DFT results

We ran ωB97M-V//r2SCAN+rVV10 on the reaction H(g) + Cl* → HCl(g) (abstraction by a radical) at a surface Si atom on otherwise H-covered 4H-SiC(0001) (neighbouring Si atom carrying H, lateral cell area 0.98 nm²) (remark: r2SCAN+rVV10 missed its lab check on barriers) and found that its activation barrier relative to the adsorbed state is 0.82 eV, its transition-state energy relative to the separated reactants is 0.85 eV and its E$_b$,rev referenced to the adsorbed products is 0.51 eV. When the point defect K$_\text{i}$ in wurtzite cadmium(II) selenide is calculated with r2SCAN+rVV10 with HSE06 band edges (remark: a lower state may be missing), the max. stable charge state q is 1 e and the q$_{min}$ (lowest stable charge state) is 0.00 e. We ran ωB97X-D3(BJ) on the association complex formed by ScH$_2$Cl and AlH$_3$ in the gas phase before they exchange ligands to yield ScH$_3$ and AlH$_2$Cl (spin singlet) and found that its r_Sc–Cl (bond cleaved in the reaction) is 2.27 Å, its scandium-chlorine bond order from Mayer analysis for the bond that the reaction breaks is 1.07, its r_Al–H (bond cleaved in the reaction) is 1.72 Å, its aluminum-hydrogen bond order from Mayer analysis for the bond that the reaction breaks is 0.50, its Sc–H distance (bond formed in the reaction) is 1.97 Å and its Mayer bond order of the Sc–H bond formed in the reaction is 0.45. We ran HSE06 ΔSCF on a Zn atom (bonded to 3 O at 1.85 to 1.96 Å; 3.0 Å from the defect's centre; 1.2 Å into the amorphous InGaZn4O7 from the interface) at an O vacancy with added 2 H (charge +4; 1.0 Å into the amorphous InGaZn4O7 from the interface) in a stack of amorphous HfO$_2$ film on amorphous InGaZn$_4$O$_7$ (remark: atoms' shifts narrowly missed their lab check; one small model of the interface; includes a wider rearrangement of the stack; the passivant doesn't stay bonded at the defect) and found that its Zn 2p core-level shift (CLS) referenced to the same atom in the defect-free cell is 1.64 eV. When the removal of one surface atom as H2O(g) on clean hexagonal La$_2$O$_3$(0001) after uptake of 7.5 HF/nm² (simulation cell with a 1.20 nm² cross-section parallel to the surface) is calculated with HSE06//r2SCAN+rVV10 (remark: not checked against measurements; a rebuilt layer, which a real surface needn't reach; an upper bound), the energy required for removal at the least strongly held site found, any ligands being taken from the surface is 2.29 eV. We ran transition-state theory on PBEsol with r2SCAN+rVV10's prefactor on a single Zr atom adsorbed on Al(110) (remark: the same calculation in r2SCAN+rVV10 missed its lab check on barriers; the adatom is metastable, as it's lower once it enters or rearranges the surface) and found that its site-to-site jump frequency per path along the second-easiest direction at 25 °C is 2.6e-23 s⁻¹, its site-to-site jump frequency per path along the second-easiest direction at 100 °C is 2.9e-16 s⁻¹, its site-to-site jump frequency per path along the second-easiest direction at 250 °C is 3.2e-08 s⁻¹ and its site-to-site jump frequency per path along the second-easiest direction at 400 °C is 0.00094 s⁻¹. We ran r2SCAN on interstitial H next to interstitial O in bixbyite In2O3 [Ia-3] (net spin 1 μB at charge 0 and 0 μB at charge -1) (remark: one charge is never the lowest (negative U); such values missed their lab check) and found that its effective phonon energy ħΩ in charge state 0, along the 0/-1 configuration coordinate is 22 meV, its Franck–Condon relaxation energy in charge state -1 after a vertical transition from charge state 0 is 1.09 eV, its Huang–Rhys factor in charge state -1, starting from the geometry of charge state 0 is 37 and its effective phonon energy ħΩ in charge state -1, along the 0/-1 configuration coordinate is 26 meV. When Hf$_\text{Al}$-Ca$_\text{Al}$ in alpha-aluminium oxide (charge +1, spin 1/2, about C1 symmetry, nucleus: O with 4 Al at 1.84 to 1.98 Å, 2.79 Å from the atom with the most spin) is calculated with HSE06, the isotropic hyperfine interaction with the oxygen-17 nucleus is -3.47 MHz, the anisotropic part b of the ¹⁷O hyperfine interaction (A∥ = a$_{iso}$ + 2b) is -4.26 MHz, the electric quadrupole interaction constant eQV_zz/h of O-17 is 2.15 MHz, the electric field gradient asymmetry parameter is 0.69, the Voronoi atomic spin population ρ is 0.023 electrons and the net s-electron spin within the atom's projector augmented-wave sphere is 0.001 electrons. When a Ga atom (with a share of the trapped electrons; neighbours O at 1.85, 1.89 and 1.97 Å; nearest metal Ga at 2.44 Å; 5.19 Å from the defect) at interstitial H (charge -1; as a hydroxyl; nearest metals Ga at 2.4 Å, Ga at 2.5 Å, Ga at 2.6 Å, Ga at 2.6 Å and Ga at 2.9 Å) in amorphous Ga$_2$O$_3$ (a-Ga$_2$O$_3$) is calculated with HSE06 ΔSCF on r2SCAN geometries (remark: not checked against measurements; a learned potential made the glass; metals trap two of the electrons; includes a lasting rearrangement of the glass; without the cell's charged background, about 0.2 eV higher per unit of positive charge), the Ga 2p core-level binding energy shift relative to the Ga average in the defect-free film is 0.24 eV. When a Mo atom (in Cl4Mo; bonded to 4 Cl, and to 5 Cu of the surface) of the adsorbed product of the step MoCl5 → MoCl4* + Cl* on adsorbate-free Cu (110) facet (θ = 0.93 nm⁻²) is calculated with r2SCAN ΔSCF on r2SCAN+rVV10 geometries (remark: its lab check passed, but had no case like this; its calibration, in a metal, may not carry over; the product may have lower forms; about the mean of a spin-split line; less sure for a transition metal in a compound), the Mo 3d5/2 binding energy (referenced to the Fermi level, calibrated to one measured line) is 228.13 eV. We ran HSE06 ΔSCF on r2SCAN+rVV10 geometries on an N atom (in a molecule with no bond to the surface; bonded to H and 2 Si; accepting an H bond from O, donating an H bond to O) of intact adsorbed SiMe3(NHSiMe3) on OH- and H-passivated Si(100)-2×1 (one of each per dimer, OH lining one side of the row and H the other) (θ = 0.85 nm⁻²) (remark: not checked against measurements; the surface is metastable, as it has a lower form) and found that its N 1s CLS vs. N bonded to H and 2 Si in gas-phase SiMe3(NHSiMe3) is -0.74 eV. We ran r2SCAN+rVV10 on a Cl atom (bonded to 2 Zr of the surface) of reacted WCl6 (split into Cl5W (on O and Zr) and Cl (on Zr)) on bare monoclinic ZrO2(-111) (coverage 0.75 per nm²) (remark: other products may be lower) and found that its minimum adsorbate–substrate bond length d(Cl–Zr) is 2.58 Å, its maximum bond length r$_{max}$(Cl–Zr_surf) is 3.03 Å and its vertical position with respect to the top non-H surface atom prior to adsorption is 0.9 Å. We ran PW6B95-D3(BJ)//ωB97X-D3(BJ) on the gas-phase reaction CoCp(CO)2 + Si(OCH3)(OSiH3)3 → Co(CH3O)(CO)2 + Si(OSiH3)3(cyclo[CHCHCHCHCH]) (second reactant: a molecular model of a methoxy group; surface modeled: silica) (remark: not checked against measurements; a lower saddle may exist) and found that its enthalpy of the transition state at 298 K relative to the separated reactants for step 2 of 2 on the triplet pathway is 156.7 kJ mol⁻¹. We ran rev-vdW-DF2 on the band of the C-C stretch of CH3 bonded to C (mixed with the N-C stretch of CH2 bonded to C and N; the lower in wavenumber of 2 such; 2 modes per cell) at the reacting site after the step O-H* + O-Hf(NEtMe)3* → (O)2Hf(NEtMe)2* + HNEtMe (earlier: Hf(NEtMe)4 binds at O-H and loses NEtMe as HNEtMe) on amorphous SiO2 with 4.1 OH per nm² (1.5 nm² cell) (remark: one small patch, and a learned potential made the glass; the product may have lower forms) and found that its ⟨d⟩ of the stretching bonds is 1.530 Å. We ran r2SCAN on r2SCAN+rVV10 geometries on one N2 molecule in non-crystalline SnO$_2$ (most favorable site in one cell, center to nearest glass atom 2.24 Å before insertion, shortest contact after insertion 2.39 Å for N–O) (remark: not checked against measurements; a learned potential made the glass; for the intact gas, which may also react with the glass) and found that its ΔE$_{sol}$ (free gas → dissolved state, negative if exothermic) is 1.28 eV. When the reaction CH2C(O)O* + O* → CHC(O)O* + OH* on Pt(111) is calculated with harmonic transition-state theory on RPBE//rev-vdW-DF2, the log10(k$_f$/s⁻¹) at 200 °C, per site at unit coverages is 3.9, the log10(k$_f$/s⁻¹) at 300 °C, per site at unit coverages is 5.6, the log10(k$_f$/s⁻¹) at 400 °C, per site at unit coverages is 6.8 and the log10 of the site-normalized backward rate constant in s⁻¹ at unit coverages, 300 °C is 2.3. We ran harmonic transition-state theory on RPBE//rev-vdW-DF2 on *CHCHNH$_2$ → *CHCHNH + *H on NiAl(100) (Al-terminated) and found that its decadic logarithm of the forward rate coefficient in s⁻¹ at 200 °C is 3.0, its decadic logarithm of the forward rate coefficient in s⁻¹ at 300 °C is 4.9, its decadic logarithm of the forward rate coefficient in s⁻¹ at 400 °C is 6.2 and its log10 of the site-normalized backward rate constant in s⁻¹ at unit coverages, 300 °C is -0.4. We ran r2SCAN on an O atom (bonded to 3 Ga at 1.84 to 1.92 Å) in amorphous oxide of Ga and Zn in the atomic ratio 1:2 (pristine, quenched model 7) (remark: such values missed their lab check; a learned potential made the glass) and found that its ¹⁷O quadrupolar coupling constant C_Q is 5.73 MHz and its quadrupolar asymmetry parameter η$_Q$ is 0.48. We ran PBEsol on rescaled r2SCAN geometries on a free-standing 0.77 nm diameter [001] nanowire of Al$_3$Hf [I4/mmm] (tI8 D0₂₂ lattice, 24 atoms per period, as Al$_{18}$Hf$_6$, at 300 K, current parallel to the wire) (remark: not checked against measurements; partly reconstructed from the ideal cut; functionals differ widely on its moments; its moments gain little, and may vanish with more k-points; very sensitive to the Fermi level) and found that its ballistic conductance for a Fermi level shift of -0.2 eV is 1.95 G₀, its ballistic conductance for a Fermi level shift of -0.1 eV is 2.08 G₀, its ballistic conductance for a Fermi level shift of +0.1 eV is 1.31 G₀ and its ballistic conductance for a Fermi level shift of +0.2 eV is 1.36 G₀. When the reaction of the F⁻ anion with Si(OH)$_2$F–OSiH$_3$ (model compound for SiO$_2$) that cleaves the Si–O linkage in water (2 additional explicit H₂O, etchant at 1 mol L⁻¹, associative reaction path) is calculated with r2SCAN-D4/SMD//B3LYP-D4 (remark: this method missed its lab check; the change with temperature is unreliable), the log10 of the pseudo-first-order Eyring rate constant per bond in s⁻¹ at 80 °C and 1 mol/L etchant is 6.1. We ran LAK on r2SCAN geometries on an In atom (neighbours O at 2.08, 2.14, 2.16, 2.21, 2.41 and 2.43 Å; nearest metal Ga at 3.08 Å; 5.07 Å from the defect) at an O vacancy with one H 3.4 Å away (charge 0; as H on metal; the missing O was bonded to 2 In and 2 Ga; the metals nearest to the vacant site are In at 2.2 Å, In at 2.3 Å, Zn at 2.4 Å, In at 2.7 Å and Ga at 3.2 Å) in amorphous multicomponent oxide with In, Ga and Zn cations in a mole ratio of 2:3:1 (remark: a learned potential made the glass; this form is never the stable one in HSE06) and found that its s-channel spin population in the atom's projector augmented-wave sphere is 0.003 electrons, its p-orbital spin population in the atom's PAW sphere is 0.001 electrons and its d-projected spin population within the atomic PAW sphere is 0.000 electrons. We ran r2SCAN on the point defect Zr$_\text{Y}$ in C-type yttrium(III) oxide (Y site (6 × O, 2.25–2.33 Å), q = -1) and found that its ⟨q$_{Bader}$⟩ over 3 O atoms at 2.1 Å from the defect centre is -1.44 e, its Bader charge of one O atom 2.2 Å from the defect center is -1.46 e, its Bader charge of one O atom 2.3 Å from the defect center is -1.46 e, its Bader charge of one O atom 2.7 Å from the defect center is -1.45 e, its q$_{Bader}$(Y) for one atom 3.5 Å from the defect center (lower of 2 distinct values at this distance) is 2.09 e and its Y Bader charge averaged over 4 atoms of the type with the higher signed value among 2 types 3.5 Å from the defect center is 2.19 e. When Zn$_\text{Ga}$-Li$_\text{Ga}$ in wurtzite gallium(III) nitride (charge q = -1, electron spin 1, symmetry ≈ Cs) is calculated with PBEsol on HSE06 geometries, the total net spin on gallium atoms is 0.01 electrons, the total net spin on lithium atoms is 0.04 electrons, the total net spin on nitrogen atoms is 1.91 electrons and the total net spin on zinc atoms is 0.04 electrons. We ran HISS + transition-state theory with r2SCAN prefactors on H_i defect in amorphous In-Ga-Zn oxide, cation ratio In:Ga:Zn = 3:1:1 (168-atom supercell, sample 2) (remark: a learned potential made the glass; the activation energy is too high, to judge by measurements) and found that its base-10 logarithm of the defect diffusivity in cm²/s at 100 °C in the +1 charge state is -19.2 and its base-10 logarithm of the defect diffusivity in cm²/s at 200 °C in the +1 charge state is -15.4.